* tetragonal SnIn3Mg4Ba2 (space group P-4m2, No. 115): r2SCAN free-carrier plasma frequency 4.08 eV, √⟨v_F²⟩ 6.18 ×10⁵ m/s, interconnect figure of merit ρλ 19.4 ×10⁻¹⁶ Ω m², smallest intraband plasma frequency 2.77 eV, highest plasma frequency ω_p in any direction 4.59 eV, ρ × λ (best axis) 15.5 ×10⁻¹⁶ Ω m²
* tetragonal IrRhScSi2 (space group I-4m2, No. 119): r2SCAN free-carrier plasma frequency 4.47 eV, √⟨v_F²⟩ 5.38 ×10⁵ m/s, interconnect figure of merit ρλ 14.9 ×10⁻¹⁶ Ω m², smallest intraband plasma frequency 3.89 eV, highest plasma frequency ω_p in any direction 5.45 eV, ρ × λ (best axis) 10.7 ×10⁻¹⁶ Ω m²